Calculated properties

compound, system, functional, bond length Mo-H [Å], shortest bond length Mo-Mo [Å], longest bond length Mo-Mo [Å], bond length Mo-Si (to the adsorbate) [Å]
bare Mo(110), "surface Mo atom (bonded to H and 10 Mo, and to Si of the adsorbate; level with the adsorbate-free surface's top heavy atom; one of 2 alike) beside intact adsorbed SiH2(NMe2)2, coverage 0.89 per nm²", r2SCAN+rVV10, 1.82, 2.69, 3.16, 2.54